Q: What does r²SCAN give for tetragonal V3MoRu2 [No. 123]?
A: The 450 nm reflectance is 63 %, the 550 nm reflectance is 61 %, the 633 nm reflectance is 60 % and the 650 nm reflectance is 60 %.

Q: What does r²SCAN give for Sr3Al4Sn2 [P-62m]?
A: The 450 nm reflectance is 58 %, the 550 nm reflectance is 62 %, the 633 nm reflectance is 64 % and the 650 nm reflectance is 63 %.

Q: What does r²SCAN give for orthorhombic ErPdGa [No. 62]?
A: The 450 nm reflectance is 42 %, the 550 nm reflectance is 54 %, the 633 nm reflectance is 62 % and the 650 nm reflectance is 62 %.

Task: estimate the r²SCAN result for tetragonal Ti2MoTc3 [No. 123].
Answer: 450 nm reflectance 57 %, 550 nm reflectance 57 %, 633 nm reflectance 63 % and 650 nm reflectance 64 %

Task: estimate the r²SCAN result for monoclinic TiNb2 [No. 12].
Answer: 450 nm reflectance 55 %, 550 nm reflectance 59 %, 633 nm reflectance 62 % and 650 nm reflectance 63 %

Q: What does r²SCAN give for cubic Na15Pb4 [No. 220]?
A: The 450 nm reflectance is 47 %, the 550 nm reflectance is 55 %, the 633 nm reflectance is 55 % and the 650 nm reflectance is 55 %.

Task: estimate the r²SCAN result for Pd6Cu5Au [Cmmm].
Answer: 450 nm reflectance 56 %, 550 nm reflectance 61 %, 633 nm reflectance 63 % and 650 nm reflectance 64 %

Task: estimate the r²SCAN result for SrRhIr2Ga4 [R-3m].
Answer: 450 nm reflectance 44 %, 550 nm reflectance 54 %, 633 nm reflectance 55 % and 650 nm reflectance 54 %

Task: estimate the r²SCAN result for La2Au4GaGe3 [P-4m2].
Answer: 450 nm reflectance 51 %, 550 nm reflectance 55 %, 633 nm reflectance 51 % and 650 nm reflectance 51 %

Task: estimate the r²SCAN result for B2 ZrRu [No. 221].
Answer: 450 nm reflectance 48 %, 550 nm reflectance 50 %, 633 nm reflectance 54 % and 650 nm reflectance 54 %

Task: estimate the r²SCAN result for monoclinic Ni2ZnB [No. 12].
Answer: 450 nm reflectance 46 %, 550 nm reflectance 48 %, 633 nm reflectance 49 % and 650 nm reflectance 50 %

Task: estimate the r²SCAN result for cubic MnFe7 [No. 229].
Answer: 450 nm reflectance 46 %, 550 nm reflectance 47 %, 633 nm reflectance 49 % and 650 nm reflectance 50 %

Q: What does r²SCAN give for tetragonal LaPd8Au4 [No. 139]?
A: The 450 nm reflectance is 51 %, the 550 nm reflectance is 55 %, the 633 nm reflectance is 56 % and the 650 nm reflectance is 56 %.

Task: estimate the r²SCAN result for hexagonal TiVGeC [No. 186].
Answer: 450 nm reflectance 46 %, 550 nm reflectance 49 %, 633 nm reflectance 48 % and 650 nm reflectance 48 %

Task: estimate the r²SCAN result for Na2HfReO6 [I4/m].
Answer: 450 nm reflectance 16 %, 550 nm reflectance 9 %, 633 nm reflectance 4 % and 650 nm reflectance 4 %

Q: What does r²SCAN give for tetragonal Ni7GaSb2As2 [No. 139]?
A: The 450 nm reflectance is 59 %, the 550 nm reflectance is 64 %, the 633 nm reflectance is 65 % and the 650 nm reflectance is 66 %.

Task: estimate the r²SCAN result for tetragonal Mn6NiPt [No. 123].
Answer: 450 nm reflectance 54 %, 550 nm reflectance 53 %, 633 nm reflectance 50 % and 650 nm reflectance 50 %

Q: What does r²SCAN give for Zr6IrN4 [Cmcm]?
A: The 450 nm reflectance is 46 %, the 550 nm reflectance is 57 %, the 633 nm reflectance is 63 % and the 650 nm reflectance is 63 %.

Q: What does r²SCAN give for BaY2AgAu2In3 [Amm2]?
A: The 450 nm reflectance is 56 %, the 550 nm reflectance is 55 %, the 633 nm reflectance is 58 % and the 650 nm reflectance is 59 %.

Q: What does r²SCAN give for CaAg2Ge2 [I4/mmm]?
A: The 450 nm reflectance is 45 %, the 550 nm reflectance is 40 %, the 633 nm reflectance is 37 % and the 650 nm reflectance is 37 %.

Task: estimate the r²SCAN result for tetragonal Ti8IrPd3 [No. 123].
Answer: 450 nm reflectance 56 %, 550 nm reflectance 61 %, 633 nm reflectance 60 % and 650 nm reflectance 60 %

Task: estimate the r²SCAN result for PdSb2 [Pnnm].
Answer: 450 nm reflectance 61 %, 550 nm reflectance 64 %, 633 nm reflectance 60 % and 650 nm reflectance 59 %

Q: What does r²SCAN give for tetragonal Y2Pt9Sb [No. 123]?
A: The 450 nm reflectance is 60 %, the 550 nm reflectance is 55 %, the 633 nm reflectance is 52 % and the 650 nm reflectance is 51 %.

Q: What does r²SCAN give for orthorhombic lead(IV) oxide [No. 62]?
A: The 450 nm reflectance is 23 %, the 550 nm reflectance is 22 %, the 633 nm reflectance is 22 % and the 650 nm reflectance is 23 %.

Task: estimate the r²SCAN result for monoclinic Ca2Ag3Au [No. 8].
Answer: 450 nm reflectance 66 %, 550 nm reflectance 73 %, 633 nm reflectance 68 % and 650 nm reflectance 66 %

Q: What does r²SCAN give for monoclinic Ca2MgCu2 [No. 15]?
A: The 450 nm reflectance is 66 %, the 550 nm reflectance is 77 %, the 633 nm reflectance is 79 % and the 650 nm reflectance is 80 %.

Task: estimate the r2SCAN+rVV10 result for Ca2Zr2BiSb [P4mm].
Answer: 450 nm reflectance 40 %, 550 nm reflectance 37 %, 633 nm reflectance 37 % and 650 nm reflectance 40 %

Task: estimate the r²SCAN result for FeNiAl2 [P4/mmm].
Answer: 450 nm reflectance 40 %, 550 nm reflectance 53 %, 633 nm reflectance 54 % and 650 nm reflectance 54 %

Q: What does r²SCAN give for SrScPt2Ga [I-4m2]?
A: The 450 nm reflectance is 35 %, the 550 nm reflectance is 46 %, the 633 nm reflectance is 42 % and the 650 nm reflectance is 43 %.

Task: estimate the r²SCAN result for tetragonal SrNiGa6 [No. 123].
Answer: 450 nm reflectance 57 %, 550 nm reflectance 53 %, 633 nm reflectance 55 % and 650 nm reflectance 55 %

Q: What does r2SCAN+rVV10 give for tetragonal BaSnAs2 [No. 140]?
A: The 450 nm reflectance is 43 %, the 550 nm reflectance is 41 %, the 633 nm reflectance is 42 % and the 650 nm reflectance is 41 %.

Task: estimate the r²SCAN result for Pt2ZnSi2 [C2/m].
Answer: 450 nm reflectance 46 %, 550 nm reflectance 50 %, 633 nm reflectance 48 % and 650 nm reflectance 48 %